Compound & Symmetry & Case & Method & Remark & Result \\
\hline
Rb$_{2}$KRhCl$_{6}$ & P$\bar{3}$m1 & - & PET-OMat-S+D3(BJ) (machine-learned potential) & - & bulk modulus 10 GPa \\
Mg$_{3}$Y$_{3}$IrCuZn & P3 & neutral magnesium-on-yttrium antisite (Mg$_{\mathrm{Y}}$), 27-atom supercell & MS-B86bl & - & density of states within about 0.4 eV of the Fermi level 0.708 states/eV per atom \\
TaNbC$_{2}$ & R$\bar{3}$m & substitutional nitrogen impurity at the carbon site (N$_{\mathrm{C}}$) (next to 6 Ta), doped with 6.25% nitrogen & PBEsol & - & density of states within about 0.4 eV of the Fermi level 0.330 states/eV per atom \\
Cu2Cr3TaS8 & R-3m & - & PBEsol+DMFT & not the ground state & largest lasting moment of a d shell in the paramagnet 3.089 μB; largest instantaneous moment of a d shell 3.322 μB \\
Ba$_{2}$ScO$_{4}$(0 0 1) & I4/mmm & 19.8 Å slab & r²SCAN & - & work function 4.31 eV \\
TlHSnF$_{6}$ & P1 & substitutional niobium impurity at the tin site (Nb$_{\mathrm{Sn}}$), 1/4 substitution & HSE06 & doubtful: it includes the strain energy of another functional's geometry & substitution energy -3.23 eV \\
Na$_{2}$Sc$_{2}$TiSn$_{3}$O$_{12}$ & R3 & - & r²SCAN & - & mean electron mass 0.73 electron masses \\
Sc3Se2S & Immm & (001) surface, 11.4 Å film & MACE-MPA-0 (machine-learned potential) & - & surface energy 0.59 J/m² \\